{"formula": "CsInPo2", "sg": "I4/mcm", "xc": "r2SCAN+rVV10", "density [g cm⁻³]": 6.73, "cohesive energy [eV per atom]": 2.83}
{"formula": "CaAg2VO4", "sg": "P-1", "xc": "r2SCAN+U", "density [g cm⁻³]": 5.38, "decomposition energy (negative if stable) [meV/atom]": 28, "DOS at E_F [per eV per atom]": 0.03}
{"formula": "CuMgFeO3", "sg": "P21/c", "xc": "r2SCAN+U", "density [g cm⁻³]": 4.94, "decomposition energy (negative if stable) [meV/atom]": 28}
{"formula": "LuCoIn2", "sg": "I4/mmm", "case": "ISPIN = 1", "xc": "r²SCAN", "density [g cm⁻³]": 9.73, "cohesive energy [eV per atom]": 3.70, "DOS at E_F [per eV per atom]": 0.54}
{"formula": "CuAgC", "sg": "P2/m", "xc": "r²SCAN", "density [g cm⁻³]": 7.97, "decomposition energy (negative if stable) [meV/atom]": 98, "cohesive energy [eV per atom]": 4.69, "DOS at E_F [per eV per atom]": 0.19}
{"formula": "AgGeSiTe4", "sg": "P21/c", "xc": "r2SCAN+rVV10", "density [g cm⁻³]": 5.60, "decomposition energy (negative if stable) [meV/atom]": 77, "cohesive energy [eV per atom]": 3.15, "DOS at E_F [per eV per atom]": 0.44}
{"formula": "YScB2O6", "sg": "P-1", "xc": "r²SCAN", "density [g cm⁻³]": 4.09, "decomposition energy (negative if stable) [meV/atom]": 20}
{"formula": "Sc2GaB2", "sg": "C2/m", "xc": "r²SCAN", "density [g cm⁻³]": 4.28, "decomposition energy (negative if stable) [meV/atom]": 68, "cohesive energy [eV per atom]": 5.40, "DOS at E_F [per eV per atom]": 0.45}
{"formula": "Cu3Au-type Mn3Sb", "xc": "r²SCAN", "density [g cm⁻³]": 7.28, "decomposition energy (negative if stable) [meV/atom]": 60, "cohesive energy [eV per atom]": 3.13, "DOS at E_F [per eV per atom]": 0.76}
{"formula": "kotoite (Mg3(BO3)2)", "xc": "r²SCAN", "density [g cm⁻³]": 3.10, "decomposition energy (negative if stable) [meV/atom]": -11, "cohesive energy [eV per atom]": 6.03, "expt.": "density 3.1 g/cm³ (kotoite)"}
{"formula": "TaAu2", "sg": "P4/nmm", "case": "no spin", "xc": "r²SCAN", "density [g cm⁻³]": 18.10, "cohesive energy [eV per atom]": 5.03, "DOS at E_F [per eV per atom]": 0.351}
{"formula": "Bi3V16O32", "sg": "P1", "xc": "r2SCAN+U", "density [g cm⁻³]": 5.57, "decomposition energy (negative if stable) [meV/atom]": 13}
{"formula": "Cr2InAs3", "sg": "Cmc21", "xc": "r2SCAN+rVV10", "density [g cm⁻³]": 6.57, "decomposition energy (negative if stable) [meV/atom]": 161, "cohesive energy [eV per atom]": 3.45, "DOS at E_F [per eV per atom]": 0.19}
{"formula": "In5Si2", "sg": "P-3m1", "xc": "r²SCAN", "density [g cm⁻³]": 5.62, "decomposition energy (negative if stable) [meV/atom]": 231, "cohesive energy [eV per atom]": 2.82, "DOS at E_F [per eV per atom]": 0.42}
{"formula": "CeYO3", "sg": "Pnma", "xc": "r²SCAN", "density [g cm⁻³]": 6.11, "decomposition energy (negative if stable) [meV/atom]": 42, "cohesive energy [eV per atom]": 7.04}
{"formula": "Ba2Ag4O3", "sg": "Cmcm", "case": "no spin", "xc": "r²SCAN", "density [g cm⁻³]": 7.69, "cohesive energy [eV per atom]": 4.01, "DOS at E_F [per eV per atom]": 0.161}
{"formula": "LaMn2SnBi2", "sg": "P4/nmm", "xc": "r2SCAN+rVV10", "density [g cm⁻³]": 8.60, "cohesive energy [eV per atom]": 3.70, "DOS at E_F [per eV per atom]": 0.471}
{"formula": "NiAl2ZrN4", "sg": "R3m", "xc": "r²SCAN", "density [g cm⁻³]": 5.02, "decomposition energy (negative if stable) [meV/atom]": 232, "cohesive energy [eV per atom]": 5.70}
{"formula": "FeSi3P5", "sg": "P1", "xc": "r2SCAN+rVV10", "density [g cm⁻³]": 3.45, "decomposition energy (negative if stable) [meV/atom]": 64, "cohesive energy [eV per atom]": 4.34}
{"formula": "Ba3Zn2O5", "sg": "P21/c", "xc": "r2SCAN+rVV10", "density [g cm⁻³]": 6.05, "decomposition energy (negative if stable) [meV/atom]": 17, "cohesive energy [eV per atom]": 4.85}
{"formula": "Y2MoO5", "sg": "C2/m", "xc": "r²SCAN", "density [g cm⁻³]": 5.56, "decomposition energy (negative if stable) [meV/atom]": 22, "cohesive energy [eV per atom]": 6.76}
{"formula": "ScSn3Bi5", "sg": "P4/nmm", "xc": "r2SCAN+rVV10", "density [g cm⁻³]": 9.03, "decomposition energy (negative if stable) [meV/atom]": 98, "cohesive energy [eV per atom]": 3.13, "DOS at E_F [per eV per atom]": 0.51}
{"formula": "ZrAg3Si", "sg": "Cmcm", "xc": "r²SCAN", "density [g cm⁻³]": 8.23, "decomposition energy (negative if stable) [meV/atom]": 238, "cohesive energy [eV per atom]": 3.95, "DOS at E_F [per eV per atom]": 0.48}
{"formula": "BiMoSbSe5", "sg": "P1", "xc": "r2SCAN+rVV10", "density [g cm⁻³]": 6.36, "decomposition energy (negative if stable) [meV/atom]": 54, "cohesive energy [eV per atom]": 3.56}
{"formula": "Sc2TiCoC3", "sg": "P4/mmm", "xc": "PBEsol", "density [g cm⁻³]": 4.75, "decomposition energy (negative if stable) [meV/atom]": 192, "DOS at E_F [per eV per atom]": 0.48}
{"formula": "Fe2Ni4N", "sg": "Cmmm", "xc": "r²SCAN", "density [g cm⁻³]": 8.05, "decomposition energy (negative if stable) [meV/atom]": 146, "cohesive energy [eV per atom]": 4.66, "DOS at E_F [per eV per atom]": 0.62}
{"formula": "Ru2WO6", "sg": "P-421m", "case": "ISPIN = 1", "xc": "r²SCAN", "density [g cm⁻³]": 8.31, "cohesive energy [eV per atom]": 5.75, "DOS at E_F [per eV per atom]": 0.401}
{"formula": "BiVO4", "sg": "Cmce", "xc": "r²SCAN", "density [g cm⁻³]": 7.62, "cohesive energy [eV per atom]": 4.92, "expt.": "BiVO4 (pucherite, Pbcn): density 6.63 g/cm³ (calculated from unit cell, X-ray)"}
{"formula": "MgVCrCuZnSn", "sg": "P1", "xc": "r²SCAN", "density [g cm⁻³]": 6.31, "decomposition energy (negative if stable) [meV/atom]": 198, "cohesive energy [eV per atom]": 3.04, "DOS at E_F [per eV per atom]": 0.31}
{"formula": "CuIrO2", "sg": "P-1", "xc": "r²SCAN", "density [g cm⁻³]": 10.85, "decomposition energy (negative if stable) [meV/atom]": 106, "cohesive energy [eV per atom]": 4.81, "DOS at E_F [per eV per atom]": 0.48}
{"formula": "TiNi5Ge", "sg": "Immm", "xc": "r²SCAN", "density [g cm⁻³]": 8.63, "decomposition energy (negative if stable) [meV/atom]": 27, "cohesive energy [eV per atom]": 4.91, "DOS at E_F [per eV per atom]": 0.39}
{"formula": "Ga2MoSe6", "sg": "P21/c", "xc": "r2SCAN+rVV10", "density [g cm⁻³]": 5.13, "decomposition energy (negative if stable) [meV/atom]": 50, "cohesive energy [eV per atom]": 3.73}